formula  symmetry  case  method  remark  result  expt.
tetragonal Ni5Ga2Si  I4/mmm  -  PBEsol  -  C33 248.5 GPa; C44 107.0 GPa; Poisson's ratio νH in the Hill approximation 0.336; vL (polycrystal) 5.921 km/s; polycrystalline shear wave velocity 2.944 km/s; Debye characteristic temperature from elastic data 440.4 K  -
triclinic HfZr3Nb  P-1  (010)-oriented surface, 21.0 Å film  r2SCAN+SOC  doubtful: it includes the strain energy of another functional's geometry  surface energy per unit area 1.71 J/m²  -
orthorhombic LiCuZnHfS4  P222  -  PBEsol  -  volume per atom 19.9 A^3/atom  -
monoclinic LiLa2SbO6  P21/c  neutral V_Li, 40-atom cell, from the pure elements  GAM  doubtful: it includes the strain energy of another functional's geometry  defect formation enthalpy ΔHf 4.64 eV  -
trigonal Zn2SnGeW2O12  P-3  -  HSE06  -  computed energy band gap 3.87 eV  -
Zr2TiS3Se3  -  Ta_Zr (next to 3 S and 3 Se) in a sheet, 1 in 6  r2SCAN+rVV10  -  ΔE_sub 1.91 eV  -
orthorhombic La3Co  Pnma  -  SOGGA  -  electronic density of states near the Fermi level (within about 0.4 eV) 1.174 states/eV per atom  -
tetragonal HgAt2  P42/nmc  -  HSE06+D3(BJ)  -  computed width of the largest electronic gap close to EF 1.127 eV; computed electronic gap between occupied and empty levels 1.127 eV  -
hexagonal KHBr2  P63/mmc  -  MACE-MPA-0+D3(BJ) (machine-learned potential)  -  volume per atom 35.3 A^3/atom  -
BaIr2As2  I4/mmm  (100) surface, 6.1 Å film  MACE-MPA-0 (machine-learned potential)  -  surface energy per unit area 0.96 J/m²  -
DyNi2Si2  I4/mmm  -  PET-OMat-S (machine-learned potential)  -  volume per atom 14.9 A^3/atom  -
WMoS3Se  -  sheet  rev-vdW-DF2  doubtful  electron affinity (EA) 4.01 eV  -
monoclinic FrCdI3  C2/m  (001)-oriented surface, 18.2 Å film  HSE03  doubtful: it includes the strain energy of another functional's geometry  surface energy per unit area 0.04 J/m²  -
tetragonal Ir2ZnGa  P4/mmm  (110)-oriented surface, 10.6 Å film  vdW-DF-C09  doubtful: it includes the strain energy of another functional's geometry  surface energy per unit area 2.46 J/m²  -
tetragonal nickel monoboride  I41/amd  -  r2SCAN+rVV10  -  computed energy band gap 0.00 eV  NiB (Cmcm): band gap 0 eV (metallic, no gap)
orthorhombic copper germanium sulfide  Imm2  Mg_Cu, 1 in 10  r2SCAN+rVV10  -  ΔE_sub -1.59 eV  -
tetragonal HfPt6Ag  P4/mmm  neutral Ag_Pt (next to 2 Ag, 2 Hf and 8 Pt), 32-atom cell, from the pure elements  HSE06  doubtful: it includes the strain energy of another functional's geometry  defect formation enthalpy ΔHf 0.58 eV  -
Cu2ZnGeS2Te2  C2  Br substituting for S, 1 in 8  r2SCAN  -  total magnetic moment per cell 0.993 μB; largest atomic spin magnetic moment 0.153 μB  -
orthorhombic PtCu5Zn6  Immm  (001)-oriented surface, 5.7 Å film  HSE06  -  computed energy band gap 0.00 eV  -
MgLa2CoC  P4/mmm  neutral Co vacancy, 30-atom cell  PBEsol  -  electronic density of states near the Fermi level (within about 0.4 eV) 0.748 states/eV per atom  -
Ag2Zn2TeO6  C2/m  -  N12-SX  -  computed lowest direct band-gap energy E_dir 2.236 eV  -
Rb4CdZnSn2  C2/m  Cu substituting for Zn, 1 in 4  r2SCAN+D3(BJ)-ATM  doubtful: it includes the strain energy of another functional's geometry  ΔE_sub 0.98 eV  -
orthorhombic ScZnIn2  Cmcm  (001)-oriented surface, 12.4 Å film  r2SCAN  -  average nearest-neighbour interatomic distance 2.939 Å; separation of the film's two opposite outermost atomic planes 10.29 Å; shortest interatomic contact 2.835 Å  -
trigonal Hf2NiCu3Ga2  P3m1  neutral Cu_Ga (next to 6 Cu), 32-atom cell  r2SCAN  -  avg. 1NN radial relaxation around the defect (+ outward, − inward) -0.020 Å; largest atomic shift in the host crystal 0.036 Å  -